Simulation summary

crystal & symmetry & case & theory & result \\
\hline
Ta2WAu2C2 & R3m & (0001) surface & r²SCAN & r2SCAN molecular adsorption energy of H$_{2}$O -0.31 eV \\
BiScSnO$_{6}$ & Pnc2, No. 30 & - & r2SCAN+rVV10 & V/N 12.2 A^3/atom \\
ZnBeSe$_{2}$ & Pna2$_{1}$, No. 33 & - & r2SCAN+rVV10 & magnetic moment 0.00 Bohr magnetons per atom \\
TiMnAl & P4$_{1}$22, No. 91 & - & r²SCAN & magnetic moment 0.14 Bohr magnetons per atom \\
In14CrGe6S28 & P-1 & - & r2SCANh & calculated bandgap energy 1.58 eV \\
CaInTe$_{2}$ & P4/mmm, No. 123 & (110)-oriented surface & r2SCAN+rVV10 & γ$_{surf}$ 0.42 J/m2 \\
Ho$_{2}$Pt & I4/mcm, No. 140 & (101)-oriented surface & r²SCAN & electron work function 3.19 eV \\
TiP2O6F2 & P-3m1 & - & r2SCAN+D4 & V/N 12.7 A^3/atom \\
Dy3Ni3Cu & Cmcm & - & r²SCAN & density 9.55 g cm⁻³; decomposition energy (negative if stable) 2 meV per atom; Fermi-level density of states 0.61 per eV per atom \\
Ag5Bi4S9 & I4/mmm & (001) surface & r2SCAN+rVV10 & electron work function 4.62 eV \\
Ga31SbAs8P24 & R3m & - & r2SCANh & magnetic moment 0.00 Bohr magnetons per atom \\
RbPSeS2 & Immm & - & r2SCAN+rVV10 & shear modulus μ 8 GPa; E-modulus 21 GPa \\